Simulation summary

Calculations on PtNbGe (P-62m, No. 189) with DFT-r2SCAN yield a formation energy of -0.54 eV/atom. Calculations on MnGeO (P1, No. 1) with DFT-r2SCAN yield a largest spin moment within a sphere of 3.75 μB. With DFT-r2SCAN, we obtain for Fe2Pt9In (P4/mmm) (remark: metallic, and in good metals electrons carry most of the heat) a bulk over shear modulus of 2.91, a longitudinal sound speed of 4.37 km/s, a transverse sound speed of 2.12 km/s, a mean sound speed of 2.39 km/s, a Debye temperature of 287 K and a minimum lattice thermal conductivity of 0.78 W/(m K). Calculations on Ag2Cs3Br6 (I4/mmm, No. 139) with r²SCAN+rVV10 yield a mean Bader basin volume (Cs) of 38.6 Å³, a mean Bader basin volume (Ag) of 20.5 Å³ and a mean Bader basin volume (Br) of 38.3 Å³. With DFT-r2SCAN, we obtain for Cu4Y2P5 (I4/mmm, No. 139) an interband ε2 (0.5 eV) of 76, an interband ε2 (0.75 eV) of 33, an interband ε2 (1 eV) of 18, an interband ε2 (1.25 eV) of 14, an interband ε2 (1.5 eV) of 12 and an interband ε2 (2 eV) of 11. With DFT-r2SCAN, we obtain for Ir3RuNb4 (Pmmm, No. 47) an interband ε2 (0.5 eV) of 58, an interband ε2 (0.75 eV) of 28, an interband ε2 (1 eV) of 16, an interband ε2 (1.25 eV) of 8.5, an interband ε2 (1.5 eV) of 8.1 and an interband ε2 (2 eV) of 29. Calculations on Al3LaSi2 (P6/mmm, No. 191) with DFT-r2SCAN yield a width of hyperbolic range of 0.00 eV and a mean interband ε2 from 800 to 2500 nm of 47. Calculations on Na2SrZrCl8 (P2/m) with r²SCAN+rVV10 yield an electron effective mass of 6.20 m_e. With DFT-r2SCAN, we obtain for NpLa2LiS6 (P21/c, No. 14) an electron effective mass of 6.20 m_e. With r²SCAN+rVV10, we obtain for gold(II) fluoride (Cmce, No. 64) a mean Bader charge (Au) of 1.22 e and a mean Bader charge (F) of -0.61 e. With DFT-r2SCAN, we obtain for Ga2ZnCu4Ti (P4/mmm, No. 123) a mean Bader charge (Ti) of 1.33 e, a mean Bader charge (Cu) of -0.35 e, a mean Bader charge (Zn) of 0.25 e and a mean Bader charge (Ga) of -0.08 e. With DFT-r2SCAN, we obtain for Ni2Sr (C2/m, No. 12) an interband ε2 (0.5 eV) of 64, an interband ε2 (0.75 eV) of 45, an interband ε2 (1 eV) of 37, an interband ε2 (1.25 eV) of 25, an interband ε2 (1.5 eV) of 19 and an interband ε2 (2 eV) of 14. Calculations on EuNi6S8 (R-3) with DFT-r2SCAN yield a field gradient Vzz (Eu) of -10.8 ×10²¹ V/m², a field gradient's asymmetry (Eu) of 0.00, a quadrupole coupling size (Eu) of 236 MHz, a highest NQR line (Eu) of 70.8 MHz, a field gradient Vzz (Ni) of -7.87 ×10²¹ V/m² and a field gradient's asymmetry (Ni) of 0.15. Calculations on SnLi2 (Cmcm, No. 63) with DFT-r2SCAN yield a resistivity times mean free path along worst axis of 360 ×10⁻¹⁶ Ω m². With r²SCAN+U+rVV10, we obtain for Co3Tl2F8 (C2/m, No. 12) an electron mass within layers of 0.92 m_e, an electron density of states mass of 2.2 m_e, an effective density of conduction states at 300 K of 8e+19 per cm³, a distance to the next conduction band of its spin of 0.03 eV, a distance to the conduction bottom of the other spin of 0.15 eV and a hole mass of 3.6 m_e. With r²SCAN+rVV10, we obtain for Tl2AsHSe4 (P1, No. 1) a formation energy of -0.21 eV/atom. With DFT-r2SCAN, we obtain for Ga2ZnMo (I4/mmm, No. 139) a plasma frequency of 2.16 eV, a rms Fermi velocity of 5.53 ×10⁵ m/s, a resistivity times mean free path of 58.8 ×10⁻¹⁶ Ω m², a lowest plasma frequency of 2.04 eV, a highest plasma frequency of 2.40 eV and a resistivity times mean free path along best axis of 53.6 ×10⁻¹⁶ Ω m². Calculations on WYSrKO6 (F-43m, No. 216) with DFT-r2SCAN yield an energy above hull of 28 meV/atom, a cohesive energy of 6.14 eV/atom, a density of 5.81 g/cm³ and a formation energy with spin-orbit coupling of -2.953 eV/atom. Calculations on Rh2PtZnO6 (Cmmm, No. 65) with DFT-HSE06 yield a calculated band gap of 0.00 eV. Calculations on Ni9CuZn2 (P4/mmm) with DFT-r2SCAN yield a mean Bader basin volume (Ni) of 11.1 Å³, a mean Bader basin volume (Cu) of 10.5 Å³ and a mean Bader basin volume (Zn) of 10.4 Å³. With r²SCAN+rVV10, we obtain for GaPbTlS3 (Cmcm, No. 63) a distance to the next valence band of 0.21 eV. With DFT-r2SCAN, we obtain for GaCuCa (Imm2, No. 44) a mean Bader basin volume (Ca) of 14.0 Å³, a mean Bader basin volume (Cu) of 20.8 Å³ and a mean Bader basin volume (Ga) of 23.3 Å³. With r²SCAN shifted to the HSE06 gap, we obtain for cupric selenate (C2221, No. 20) an onset of direct absorption at 1 per μm of 3.92 eV, a calculated onset above band gap of 0.14 eV, an onset of direct absorption at 10 per μm of 4.15 eV, a direct absorption at 589 nm of 0.00 per μm and an efficiency of an ideal solar cell 0.5 μm thick by direct absorption of 0.1 %. Calculations on Ag2Pd4Ni (Cmmm, No. 65) with DFT-r2SCAN yield a mean Bader basin volume (Ni) of 10.5 Å³, a mean Bader basin volume (Pd) of 15.5 Å³ and a mean Bader basin volume (Ag) of 17.1 Å³. With r²SCAN+rVV10 shifted to the HSE06 gap, we obtain for UPb2Rb2Se6 (C2/m, No. 12) a calculated onset above band gap of 0.52 eV, an onset of direct absorption at 10 per μm of 2.38 eV, a direct absorption at 589 nm of 0.18 per μm and an efficiency of an ideal solar cell 0.5 μm thick by direct absorption of 14.1 %. With r²SCAN+rVV10, we obtain for sodium aluminum bromide (Pnma, No. 62) a volume of 30.9 Å³/atom. Calculations on Zn2NbTi5 (I4/mmm, No. 139) with DFT-r2SCAN yield a states at the Fermi level of 1.09 per eV per atom. Calculations on Cu4PdLa2Ge3 (P-4m2, No. 115) with DFT-r2SCAN yield a quadrupole coupling size (Pd) of 161 MHz and a highest NQR line (Pd) of 48.2 MHz. With DFT-r2SCAN, we obtain for La3Pt2 (R-3) a plasma frequency of 2.10 eV, a rms Fermi velocity of 2.32 ×10⁵ m/s, a resistivity times mean free path of 27.9 ×10⁻¹⁶ Ω m², a lowest plasma frequency of 2.09 eV, a highest plasma frequency of 2.13 eV and a resistivity times mean free path along best axis of 26.8 ×10⁻¹⁶ Ω m². With r²SCAN+U, we obtain for Cr3MnO8 (Cmc21, No. 36) an electrons per atom (filled shells, Mn 3d) of 4.8, a band centre from the valence band top (filled shells, Mn 3d) of -4.59 eV, an electrons per atom (filled shells, Cr 3d) of 3.9, a band centre from the valence band top (filled shells, Cr 3d) of -3.25 eV, an electrons per atom (filled shells, O 2p) of 4.8 and a band centre from the valence band top (filled shells, O 2p) of -3.59 eV. With DFT-r2SCAN, we obtain for Al12Pt6Ca (R-3m, No. 166) a field gradient Vzz (Ca) of -1.94 ×10²¹ V/m², a field gradient's asymmetry (Ca) of 0.00, a quadrupole coupling size (Ca) of 1.91 MHz and a highest NQR line (Ca) of 0.410 MHz. With r²SCAN+U+rVV10, we obtain for MoKH2Br8 (P-1, No. 2) an electron mass (at 4° from a) of 0.35 m_e and an electron mass (at 5° from b) of 1.1 m_e.